formula & space group & system & method & magnetic moment [μB/atom] \\
\hline
TiMg & P4/mmm, no. 123 & - & PBEsol & 0.46 \\
C14 ZrMn$_{2}$ & P6$_{3}$/mmc, no. 194 & FM state & PBE & 0.29 \\
MnCoPd3Ni3 & P-4m2 & +1% biaxial strain in the (001) plane & PBEsol & 1.05 \\
K4NiCr2O6 & C2/m & - & PBE+U & 0.00 \\
CoNi$_{6}$Cu & P4/mmm, no. 123 & -0.8% uniaxial strain parallel to [001] & PBE & 0.65 \\
Co$_{5}$Cu & P-62m, no. 189 & +3.6% uniaxial deformation along [1-100], cell otherwise fixed & vdW-DF2 & 1.35 \\
manganese silicon nitride & Pna2$_{1}$, no. 33 & FM state & r2SCAN & 1.25 \\
manganese phosphorus trisulfide & C2/m, no. 12 & biaxially strained by +2.4% in the (001) plane, cell otherwise fixed & TASK & 0.00 \\